DFT results

At the r²SCAN+rVV10 level, the etch step (*Ge)SiF3 + HCl(g) → *GeH + SiClF3(g) (HCl breaking the last Si-Ge back bond) on Ge(111) with a monolayer of H (one on each outermost Ge atom) (1.25 nm² supercell) shows a transition-state shift in the cell's outward dipole moment, referenced to the surface before the step of -0.25 e Å, a transition-state Hirshfeld charge of the reacting germanium atom of 0.05 e, a transition-state Hirshfeld charge of the reacting silicon atom of 0.50 e, a transition-state Hirshfeld charge of the reacting chlorine atom of -0.16 e, a transition-state Hirshfeld charge of the reacting hydrogen atom of -0.02 e and a dipole moment change Δμz per cell (z pointing out of the surface, after minus before the step, any volatile product removed) of 0.27 e Å.

According to rev-vdW-DF2, the band of the rock of NH2 bonded to Si (mixed with the motion of the slab's own bonds; 7 modes per cell) at the reacting site before the step N-H* + MoCl5 → N-MoCl4* + HCl on (0001)-oriented β-Si3N4 with 6.0 NH2 and 6.0 NH surface species per nm² (1.5 nm² supercell) (remark: such values missed their lab check in r2SCAN+rVV10) has an intensity-weighted ⟨ν̃_harm⟩ of 863 1/cm.

At the ωB97X-D3(BJ) level, gaseous LaCl3(thf)⁻ (doublet, anion of: trichloro(tetrahydrofuran)lanthanum) shows a shortest central atom–ligand distance d(La–Cl) of 2.682 angstrom, a longest La–Cl distance from the central atom to a ligand of 2.714 angstrom, an interatomic distance d(La-O) of 2.653 angstrom, a min ∠Cl-La-Cl of 105 °, a largest angle subtended at La by two Cl atoms of 121 ° and a smallest ∠(Cl–La–O) of 76 °.

At the PBEsol on HSE06 geometries level, a nearest-neighbor Al_In–N_O pair in bixbyite In2O3 (space group No. 206) (charge 0, spin 1/2, on the In site with 6 O at a mean 2.18 Å, about C1 symmetry, nucleus: Al with 5 O at 1.96 to 2.02 Å and 1 N at 2.01 Å, part of the defect, 2.01 Å from the atom with the most spin) (remark: the isotropic part lacks core polarization) shows an a_iso(²⁷Al) of -24.6 MHz and a ²⁷Al anisotropic hyperfine constant b (A∥ = a + 2b) of 0.64 MHz.

At the r²SCAN-D4/SMD//B3LYP-D4 level, the formation of HCl and Ge(SiH3)3(OSiH3) from HOCl and Ge(SiH3)4 in aqueous solution (pure water as a continuum only, non-dissociated solutes at 1 mol/L) (remark: checked against only a few measurements) shows a free energy of reaction ΔGr (T = 25 °C) of -307.7 kJ mol⁻¹.

According to r²SCAN, a free-standing 0.2 nm thick (112) film of Pt2Si (space group I4/mmm) (1 atomic layer) (remark: this method missed its lab check on elements' work functions) has an electron work function of 5.68 eV.

At the r²SCAN on HSE06 geometries level, a nearest-neighbor N_O–Sr_Hf pair in orthorhombic HfO2 (space group No. 29) (charge 0, spin 1/2, on the O site with 3 Hf at a mean 2.10 Å, about C1 symmetry, nucleus: O with 3 Hf at 1.99 to 2.18 Å, 2.72 Å from the atom with the most spin) (remark: the electron may be partly the host's own; in a test radical the isotropic part was over 25% off the all-electron value) shows an isotropic hyperfine interaction with the oxygen-17 nucleus of -7.08 MHz and an anisotropic part b of the ¹⁷O hyperfine interaction (A∥ = a_iso + 2b) of -3.54 MHz.

According to r²SCAN, O substituting for Si at the 90° Shockley partial in cubic Si (space group No. 227) (Burgers vector 1/6⟨112⟩, line along ⟨110⟩, glide plane (111), core structure: glide set, with the double-period reconstruction, one defect per 15.4 Å of line) (remark: this method missed its lab check) has a dislocation binding energy of the defect with charge 0, positive if attractive of 2.07 eV.

According to rev-vdW-DF2, an ordered monolayer of the carboxylic acid C11H5F17O2 (R-COOH → RCOO* + ½ H2, R = 1H,1H,2H,2H-perfluorodecyl) on adsorbate-free NiAl(110) (grafting density 2.89 molecules/nm², 1 per simulation cell) (remark: not checked against measurements) has an energy change per molecule on reaction of the gas with the uncoated surface (negative if energy is released) of -2.16 eV, a reaction energy per unit area relative to the uncoated surface and gas-phase molecules (negative = favorable) of -6.2 eV/nm² and a bare-substrate work function of 4.92 eV.

At the r²SCAN on r²SCAN+rVV10 geometries level, the reaction Si-O + HCl → Si-Cl + H-O of one molecule with one Si-O bond in glassy Hf2Si2O5N2 (averaged over 3 representative bonds) (remark: the same calculation in r2SCAN+rVV10 missed its lab check on reaction energies; a learned potential made the glass; the search is unsure in glasses with a metal; many such bonds gave no path; at some sites the attacked bond doesn't fully break) shows a reaction energy ΔE referenced to the isolated molecule and the bare glass, negative if favorable of 2.47 eV.

At the r²SCAN+rVV10 level, Pt_Ga in tetragonal GaAlSb2 (space group No. 115) (chemically ordered alloy) (remark: the spin is unsure; a lower state may be missing) shows a no. of unpaired e⁻ (charge 0) of 1 and a Pt local moment for q = 0 (PAW sphere) of 0.24 μ_B.

At the LAK ΔSCF on r²SCAN geometries level, a Zn atom (neighbours O at 1.92, 1.92 and 1.93 Å; H at 1.67 Å; nearest metal Zn at 2.62 Å; 1.67 Å from the defect) at an O vacancy holding two H (charge +2; as one H on metal and a hydroxyl; the missing O was bonded to 1 In, 1 Ga and 2 Zn; nearest metals Zn at 1.9 Å, Zn at 2.0 Å, Ga at 2.2 Å, In at 2.4 Å and Ga at 3.5 Å) in a-In–Ga–Zn–O with cation ratio In:Ga:Zn = 1:4:1 (remark: not checked against measurements; a learned potential made the glass; the structure isn't a minimum in HSE06; without the cell's charged background, about 0.2 eV higher per unit of positive charge) shows a Zn 2p binding energy relative to the average for zinc in the defect-free film of 0.42 eV.